[HSE06] amorphous SiO2 on amorphous InGaZnO4, added S atom (bonded to 3 O at 1.53 to 1.56 Å; 2.8 Å into the amorphous InGaZnO4 from the interface) at an O vacancy with added S (charge +6; 2.8 Å into the amorphous InGaZnO4 from the interface) in a stack (remark: one small model of the interface; includes a wider rearrangement of the stack; an unsure alignment; atoms move off their sites; the passivant doesn't stay bonded at the defect): IAO partial charge on S in the ground state = 1.71 e
[HSE06] SiO2-covered Si(001), added S atom (bonded to 1 Si at 2.00 Å; 2.7 Å into the amorphous SiO2 from the interface) at a Si dangling bond (backed by three O) with added S (charge -1; 2.9 Å into the amorphous SiO2 from the interface) in a stack (remark: one small model of the interface): IAO partial charge on S in the ground state = -0.72 e